Computed values

At the AM05 level, a Pb substitutional on Al in BaPd2Al in #166 (1/8 substitution) shows a density of states within about 0.4 eV of the Fermi level of 0.502 states/eV per atom. According to r2SCAN, the neutral vanadium vacancy (site 1 of 2) in TiV2MoN4 in #156 (32-site supercell) has a density of states within about 0.4 eV of the Fermi level of 0.488 states/eV per atom. At the PBEsol level, MnFePtAl3 in #139 shows a density of states within about 0.4 eV of the Fermi level of 0.712 states/eV per atom, a spin polarisation near the Fermi level of -54.76 %, a largest spin moment on one atom of 1.461 μB and an energy of mixing from Fe2PtAl3 and Mn2PtAl3 in the P4/mmm structure of 10.75 meV/atom. At the optB88-vdW level, a neutral Ru-on-Ti antisite in TiRuIrSn in #119 (32-site supercell) shows a density of states within about 0.4 eV of the Fermi level of 0.418 states/eV per atom. At the HSE06 level, neutral interstitial Te in W2TiMoTe8 in #25 (24-site supercell) shows a density of states within about 0.4 eV of the Fermi level of 0.166 states/eV per atom. According to r2SCAN, a neutral In-on-La antisite (8-fold site) in La3YIn4 in #123 (32-site supercell) has a density of states within about 0.4 eV of the Fermi level of 0.685 states/eV per atom. According to r²SCAN+SOC, an In substitutional on Si (4-fold site) in ordered SrZn2Ge0.5Si1.5 in #115 (1/12 substitution) (remark: doubtful) has a density of states within about 0.4 eV of the Fermi level of 0.180 states/eV per atom. According to r²SCAN+rVV10, a neutral Ga-on-La antisite in La2Ni3GaGe4 in #115 (30-site supercell) has a density of states within about 0.4 eV of the Fermi level of 0.419 states/eV per atom. According to v2-sregTM, MgPtTe in #216 has a density of states within about 0.4 eV of the Fermi level of 0.166 states/eV per atom. According to r²SCAN+rVV10, neutral interstitial C in LaRu in #194 (32-site supercell) (remark: doubtful) has a density of states within about 0.4 eV of the Fermi level of 0.579 states/eV per atom. According to r²SCAN+SOC, SrAg3Se3 in #148 has a density of states within about 0.4 eV of the Fermi level of 0.663 states/eV per atom. At the r2SCAN level, the neutral W vacancy (site 1 of 3) in ordered W0.75Mo0.25 in #139 (32-site supercell) shows a density of states within about 0.4 eV of the Fermi level of 0.528 states/eV per atom. According to r²SCAN+SOC, the neutral Cu vacancy in Rh3Cu in #139 (32-site supercell) has a density of states within about 0.4 eV of the Fermi level of 1.175 states/eV per atom. At the TASK level, Ga8N3P3Sb2 in #1 shows a density of states within about 0.4 eV of the Fermi level of 0.072 states/eV per atom. According to HISS, LaPdAl11 in #12 has a density of states within about 0.4 eV of the Fermi level of 0.358 states/eV per atom. At the r2SCAN level, Ba3Pd4Au4 in #121 shows a density of states within about 0.4 eV of the Fermi level of 0.224 states/eV per atom.